DFT results

Compound, Symmetry, Case, Method, Remark, Result
ZrSiO4, I41/amd, "vacancy of O, charge 0, atom: O with 1 Si at 1.65 Å and 2 Zr at 2.14 to 2.24 Å, 2.4 Å from the defect", r2SCAN ΔSCF, such values missed their lab check, O 1s binding energy shift with respect to the pristine bulk 0.20 eV; initial-state O 1s binding-energy shift with respect to the pristine crystal 0.29 eV; screening contribution to the O 1s binding-energy shift with respect to the pristine crystal -0.09 eV
H-free a-SiO_xC_y with 9 at.% C (cell composition Si₄₂C₁₀O₆₄), -, "one NH3 molecule, bottleneck in one glass cell, saddle-point geometry, ring composition 9 Si + 2 C + 7 O, center-to-nearest-atom distance 1.57 Å in the unperturbed host, shortest contact r(H···O) = 1.70 Å", r2SCAN+rVV10, "the glass is a bond-switching model; for the intact gas, which may also react with the glass", 7th highest harmonic frequency of the guest (host atoms fixed) 1000 cm^-1; 8th highest harmonic frequency of the guest (host atoms fixed) 860 cm^-1; 9th highest harmonic frequency of the guest (host atoms fixed) 700 cm^-1; 10th highest harmonic frequency of the guest (host atoms fixed) 390 cm^-1; 11th highest harmonic frequency of the guest (host atoms fixed) 270 cm^-1
interstitial H in amorphous In-Zn oxide (In:Zn = 1:5), -, 150-atom sample no. 3, DFT (r2SCAN), "a learned potential made the glass; the activation energy is too high, to judge by measurements", "long-range migration barrier from the lowest-energy site, charge state +1 1.23 eV"
am-InGaZnO₄, -, "O atom (bonded to 2 In and 1 Ga; 3.28 Å from the defect) at an O vacancy (charge 0; the missing O was bonded to 2 In and 1 Zn; nearest metals In at 1.7 Å, In at 2.0 Å, Zn at 2.6 Å, Ga at 3.4 Å and Ga at 3.7 Å)", LAK on r2SCAN geometries, such values missed their lab check; a learned potential made the glass, ¹⁷O quadrupolar coupling constant C_Q 4.04 MHz
reaction Mo((CH3)3CN)2(HN(CH3)2)(NH2)* → Mo((CH3)3CN)2(NH2)* + HN(CH3)2* on Mo/N-terminated β-Mo2N(001), -, -, optB88-vdW//rev-vdW-DF2, "the same calculation in rev-vdW-DF2 missed its lab check; the program warned about an electronic state; the barrier may be too low, as DFT didn't follow the whole path", activation energy (Ea) relative to the adsorbed reactant state 0.30 eV
amorphous SiO₂ surface with an OH density of 4.1 nm⁻², -, "reaction [CO2]H* + RuO4 → [CO2]ORuO2(OH)* at a full inhibitor layer of HCOOH (bound by HCOOH + OH* → CHO2* + H2O; 4.1 per nm²), at a gas pressure of 10 Pa, in a 1.45 nm² simulation cell", transition-state theory on ωB97M-V//r2SCAN+rVV10, not checked against measurements; an unconfirmed saddle; one patch of a glass that a learned potential made; the slab has a lower form; with estimated vibrations, "Arrhenius Ea of the reaction from the adsorbed state at 250 °C 1.04 eV; log10 of the rate constant from the adsorbed state in s⁻¹ at 250 °C 1.0; lg(k_rev/s⁻¹), T = 250 °C -26.5; log10 of the reaction probability at 250 °C -8.9"
the gas-phase dissociative ionization e⁻ + WSF → WF + S⁺ + 2 e⁻, -, -, CCSD(T)//ωB97X-D3(BJ), not checked against measurements, thermochemical threshold at 0 K 15.94 eV
β-phase Si₃N₄ (0001) surface with areal densities of 6.0 NH₂/nm² and 6.0 NH/nm², -, "band of the antisymmetric N-H stretch of hydrogen-bonded NH2 bonded to Si (one mode per cell) at the reacting site after the step N-H* + MoF6 → N-MoF5* + HF, 1.5 nm² surface cell", r2SCAN+rVV10, the product may have lower forms, bond length averaged over the stretching bonds 1.013 Å; longitudinal Cartesian force constant between the bonded atoms 41.4 eV/Å²; HB length (H...N) 2.18 Å
monoclinic ZrO2, P21/c, "interstitial Ru, in the lowest form on its migration path", DFT-PBEsol, a rival form or path lies close; the supercell may bias an open shell's anisotropy; not checked against measurements, "lowest principal value of the force dipole tensor at defect charge q = +1, Fermi level at the top of the valence band (positive when it dilates the crystal) 2.8 eV; intermediate principal value of the elastic dipole tensor (positive = expansive) for charge state +1, Fermi level at the VBM 8.9 eV; largest eigenvalue of the defect force-dipole tensor at charge +1, with the Fermi level at the valence band edge (positive when the defect expands the lattice) 15.0 eV"
the reaction Ru(acac)3* → Ru(acac)2* + acac* on Ru(0001), -, acac: acetylacetonate, optB88-vdW//rev-vdW-DF2, "the same calculation in rev-vdW-DF2 missed its lab check; an adsorbed state has a lower form, perhaps behind a barrier; DFT didn't follow the whole path", activation energy (Ea) relative to the adsorbed reactant state 0.22 eV
the gas-phase reaction GaMe2(OAc) → GaMe2 + OAc, -, -, PBE0-D3(BJ), not checked against measurements, "ΔH_diss(298 K) of the bond 466.3 kJ/mol; ΔrS(298 K, 1 bar) 189 J/(mol K)"
"clean Si(001)-2×1, with its top layer of As", -, "neutral As atom on Si's site, 2.36 nm² cell", rev-vdW-DF2//r2SCAN+rVV10, r2SCAN+rVV10 missed its lab check, "E_seg, 9th → 2nd layer (negative if favorable) 0.05 eV; segregation energy to the 3rd atomic layer from the 9th, between the dimer rows (negative = energetically favored) 0.10 eV; energy of the atom in the third layer under a dimer row relative to the ninth layer 0.00 eV; E_seg(9→4), inter-row site, negative = favourable 0.06 eV; layer-9-to-layer-4 segregation energy, beneath-dimer-row position, negative values favour segregation 0.03 eV; ΔE(9→6), negative when favorable 0.01 eV"
reaction Ir(cyclo[C(CHCH3)CHCHCHCH])(cod)* → Ir(cod)* + cyclo[C(CHCH3)CHCHCHCH]* on Al/Ir-terminated IrAl(110), -, "cod: 1,5-cyclooctadiene", r2SCAN+rVV10//rev-vdW-DF2, this method puts whole depositions too far uphill, reaction energy with each species adsorbed separately -1.06 eV
monoclinic HfO2, P21/c, "N on O's site next to interstitial H, charge +1, spin 1/2, on the O site with 3 Hf at a mean 2.08 Å, about C1 symmetry, nucleus: N with 1 H at 1.03 Å and 3 Hf at 2.17 to 2.50 Å, part of the defect and with the most spin", r2SCAN on HSE06 geometries, "this charge is never the stable one; the sign means little, as η is near 1", CQ(¹⁴N) 4.59 MHz
gas-phase dissociative electron attachment e⁻ + Rh(allyl) → Rh⁻ + allyl, -, -, B2GP-PLYP-D3(BJ)//ωB97X-D3(BJ), not checked against measurements; an atom's spin-orbit lowering may be too small, thermochemical threshold at 0 K 2.32 eV
Si(001)-(2×1):H, -, "neutral S atom on Si's site, 2.36 nm² supercell", rev-vdW-DF2//r2SCAN+rVV10, r2SCAN+rVV10 missed its lab check; includes a rearrangement of the surface, "segregation energy from layer 9 to the surface layer, negative if favorable -0.47 eV; energy of the atom in the third layer under a dimer row relative to the ninth layer -0.34 eV"
reactant complex of the gas-phase ligand exchange Ru(C2H5)Cp(CO)2 + AlI3 → RuCpI(CO)2 + Al(C2H5)I2, -, multiplicity: singlet, PBE0-D3(BJ)//ωB97X-D3(BJ), not checked against measurements, ΔH(298 K) relative to separated reactants -61.2 kJ/mol
Cl⁻ + TaHCl₃⁺ ion-pair channel of gas-phase TaHCl₄ under electron impact, -, -, B2GP-PLYP-D3(BJ)//ωB97X-D3(BJ), not checked against measurements, thermochemical threshold at 0 K 7.80 eV
"monoclinic ZrO₂(010) slab contacted on both sides by TiN(001), with a surplus of 5.5 O atoms nm⁻²", -, Zr atom (bonded to 7 O at 2.09 to 2.39 Å; 2.3 Å from the defect's centre; 3.1 Å into the monoclinic ZrO2(010) from the electrode's outer plane) at an O vacancy (2.0 Å into the monoclinic ZrO2(010) from the electrode's outer plane) in a stack, DFT (r2SCAN), one small model of the interface; includes a wider rearrangement of the stack; atoms move off their sites; the defect has rebonded away from its first site, ground-state net Bader charge on the zirconium atom 2.68 e; increase in electron population on the core-hole atom from states within about 1 eV of the Fermi energy 0.55
α-Al₂O₃, R-3c, "pair made of an O vacancy and C at the Al position (V(O)–C(Al)), defect charge of +3", DFT (r2SCAN), such values missed their lab check, "O 1s BE(defective) − BE(pristine), initial state only, single atom, higher-valued of 2 kinds of site at 3.1 Å from the defect centre -0.64 eV; initial-state O 1s core-level binding energy shift relative to the pristine crystal for an atom 3.6 Å from the defect center 1.51 eV; O 1s binding-energy shift from the defect-free crystal in the initial-state approximation (average of 2 atoms 4.3 Å from the defect center) 1.57 eV; initial-state O 1s core-level binding energy shift relative to the pristine crystal for an atom 4.5 Å from the defect center 1.57 eV"
bare Cu(111) surface, -, "C atom (in C2H5S; bonded to 2 H, C and S) of the adsorbed product of the step EtSH → SEt* + H* (EtSH dissociates at a bond to H), surface concentration Γ = 1.14 nm⁻²", r2SCAN ΔSCF on r2SCAN+rVV10 geometries, "its lab check passed, but had no case like this; the product may have lower forms", "binding energy of the C 1s photoemission line (zero at the Fermi level, calibrated using one measured line) 284.60 eV"
a regular Hf-O bond near the interface of amorphous HfO2 on amorphous In2O3, -, "1.5 Å into the amorphous HfO2 from interface 2, total charge 0, reaction: among the atoms of Hf-O + H2, a step that breaks In-O, In-O, In-O, In-O, In-O, O-Hf and H-H and forms In-O, In-O, In-O, In-O, In-O, In-O, In-O, O-H and O-H", HSE06 + transition-state theory with a kT/h prefactor, "one path at one site in one model; a more direct path may be much lower; an end point may not be fully relaxed; may include a change elsewhere in the stack; more than one step, with one saddle converged; not checked against measurements", "common logarithm of the forward rate coefficient in s⁻¹, with zero-point correction, at 125 °C 0.1; common logarithm of the forward rate coefficient in s⁻¹, with zero-point correction, at 400 °C 5.6"
chlorine incorporated at one Al lattice site 5.3 Å beneath the Al3Ta(110) surface (Al-terminated), -, -, BEEF-vdW on rescaled rev-vdW-DF2 geometries, the same calculation in rev-vdW-DF2 missed its lab check on pure metals, "reaction energy for substituting Cl for Al, consuming HCl(g) and yielding ½ H₂(g) and Al(s) 4.00 eV"
orthorhombic Na₂Tl, C222₁, r2SCAN-optimized geometry with lattice parameters a < c < b, LAK + Boltzmann transport with a constant mean free path, not checked against measurements, "transverse ordinary magnetoresistance Δρ/ρ0 (three-axis mean, B × mean free path = 100 T·nm) 5.7 %; transverse ordinary magnetoresistance Δρ/ρ0 (three-axis mean, B × mean free path = 1000 T·nm) 160 %; longitudinal orbital magnetoresistance Δρ/ρ at Bℓ = 100 T nm, averaged over three axes 2.0 %; longitudinal orbital magnetoresistance Δρ/ρ at Bℓ = 1000 T nm, averaged over three axes 22 %"